Within r2SCAN, Ru Σ7 (0001) twist GB (hcp) with Ni (solute on the Ru site 1.1 Å away from the interface plane, boundary area of 1.33 nm² per solute atom) (remark: this method missed its lab check) is found to have a dopant or impurity segregation energy, bulk Ru substitutional site as zero (negative if trapped) of -0.25 eV.